First-principles data

1. Ta-Fe-Sn compound TaFe2Sn [Fm-3m], Ga replacing Sn, 1 of 8 replaced: DFT-r2SCAN (remark: not the ground state) substitutional energy -0.42 eV
2. YPt3P [Pm], Se substituting for P, 1 in 6: DFT-r2SCAN substitutional energy 1.89 eV